Simulation summary

A neutral In interstitial in Mg₉In₂Sn [P4/mmm] (24-site supercell, all Δμ = 0 relative to the elemental phases) was studied in MACE-MPA-0 (machine-learned potential), where its defect formation energy equals 2.17 eV.
Within HSE06+D3, a 2D slab of PbMnBr₄ [P2/m] (1-layer) is found to have a cleavage energy of 0.13 J/m².
BiAlO₃ [Pcca] was studied in mBEEF (remark: doubtful: it includes the strain energy of another functional's geometry), where its energy of formation equals -2.29 eV per atom.
Within optB88-vdW, As replacing C in HgCN₂ [P2₁/c] (1/8 substitution) is found to have a net spin moment of the cell of 1 μB and a largest spin moment on one atom of 0.258 μB.
Within HSEsol, RbZnI₃ [C2/m] is found to have a mean electron mass of 0.34 electron masses.
Within DFT (r2SCAN), IrCo₅Al₆(010) [Cmmm] (film 18.2 angstroms in thickness) is found to have a density of states within about 0.2 eV of the Fermi level of 0.420 states/eV per atom.
A slab cut parallel to the (010) plane of Li₂PbO₃ (approximately 14 Å thick, with Cr on the outermost Pb sites) was studied in DFT (PBEsol), where its ionization potential equals 6.35 eV.
Within r2SCAN+D3(BJ)-ATM, Zr₅CN₄(010) [Immm] (film 9.1 angstroms in thickness) is found to have a surface energy of 1.80 J/m².
Sc2CoAs [Amm2] was studied in SevenNet-0 (machine-learned potential), where its volume equals 17.5 Å³ per atom.
Within DFT (LDA), Sn2GeSi3N8 [Cc] is found to have an energy of mixing from Ge3Si3N8 and Sn3Si3N8 in the Cc structure of -23.16 meV/atom.
NiAuSn2 [Pmmn] was studied in DFT (PBEsol), where its density of states within about 0.2 eV of the Fermi level equals 0.421 states/eV per atom.
Within SOGGA, ScAuIn(101̄0) [P6₃/mmc] (film 4.1 angstroms in thickness) is found to have a density of states within about 0.2 eV of the Fermi level of 0.643 states/eV per atom.
Ga replacing Be (next to 4 Te) in Be₂Hg₂STe₃ [Pmm2] (1/8 substitution) was studied in DFT (r2SCAN), where its lattice constant a equals 4.095 Å, its lattice constant b equals 4.242 Å, its lattice constant c equals 12.36 Å, its mean distance from the doped site to its 4 nearest neighbours equals 2.677 Å and its change in volume per atom equals 2.426 %.
The (010) surface of In2AlBSb4 [Cm] (10.7 Å film) was studied in DFT (PBEsol), where its electron affinity equals 4.29 eV.
A neutral Sr-site vacancy in Sr₄TaTi₃O₁₂ [Im3̄m] (40-site supercell, all Δμ = 0 relative to the elemental phases) was studied in r2SCAN+D3(BJ), where its defect formation energy equals 4.18 eV.
Within r2SCAN+rVV10, a neutral Pd-site vacancy (site 3 of 5) in CrPd₁₄Ga [P4/mmm] (periodic cell with 32 atoms) (remark: doubtful) is found to have a net spin moment of the cell of 4.556 μB.
Within rev-vdW-DF2, a neutral interstitial H atom in Ta₈Pt [I4/mmm] (periodic cell with 27 atoms) is found to have a density of states within about 0.4 eV of the Fermi level of 0.765 states/eV per atom.
Within PET-OMAD-S (machine-learned potential), YAuAgAl [F4̄3m] is found to have a bulk modulus of 96 GPa.
Po(101̄1) [R3̄m] (film 13.1 angstroms in thickness) was studied in DFT (r2SCAN) (remark: doubtful), where its surface energy equals 0.19 J/m².
The (001) surface of MgZnSi2O6 [C2/c] (7.4 Å film) was studied in hybrid DFT (HSE06), where its theoretical band gap equals 4.26 eV.
Sc₂Mn₂Ga₂C(100) [C2/m] (film 13.0 angstroms in thickness) was studied in DFT (PBEsol) (remark: doubtful), where its surface energy equals 2.23 J/m².
CoCuSn₄(112̄0) [R3̄m] (film 6.6 angstroms in thickness) was studied in hybrid DFT (HSE06), where its work function equals 4.48 eV.
Within GAM, a neutral C interstitial in ZrAgCu [P-6m2] (36-atom cell, from the pure elements) (remark: doubtful: it includes the strain energy of another functional's geometry) is found to have a defect formation energy of 2.46 eV.
Within DFT (r2SCAN), a neutral Li interstitial in In3Al2NP4 [Cm] (30-atom cell) is found to have a largest shift of a host atom of 0.125 Å.